Simulation summary

compound & system & theory & remark & initial-state ΔBE(O 1s) vs. the O mean in the defect-free film [eV] & initial-state O 1s core-level binding energy shift relative to the same atom in the defect-free structure [eV] \\
\hline
am-InGaZnO$_4$ & O atom (bonded to 2 Ga and 1 Zn; 3.31 Å from the defect) at interstitial H (charge +1; as a hydroxyl; nearest metals Ga at 2.4 Å, Ga at 2.5 Å, In at 2.5 Å, In at 2.6 Å and Zn at 3.3 Å) & r2SCAN & not checked against measurements; a learned potential made the glass; without the cell's charged background, about 0.2 eV higher per unit of positive charge; with the core hole its sign may differ & 0.59 & 0.08 \\